Q: What does HSE06 give for the (0001) surface of Pt2Cu (P63/mmc) (19.7 Å film)?
A: The work function is 5.7 eV.

Task: estimate the PBEsol0 result for a neutral cobalt vacancy in cobalt indate (CoIn2O4) (No. 227) (28 atoms/cell).
Answer: calculated gap between filled and empty levels 0.000 eV, net spin moment of the cell 11 μB and largest spin moment on one atom 3.047 μB